First-principles data

Crystal  System  Method  ⁶⁹Ga nuclear quadrupole coupling eQV_zz/h [MHz]  Integrated spin magnetization in the atom's Voronoi volume [electrons]
wurtzite GaN  Fe_Ga–V_Ga, charge -3, spin 5/2, about C1 symmetry, nucleus: Ga with 4 N at 1.92 to 1.96 Å, 3.2 Å from the atom with the most spin, the higher in isotropic coupling's size of 2 such  DD-PBE0 on HSE06 geometries  -9.16  0.010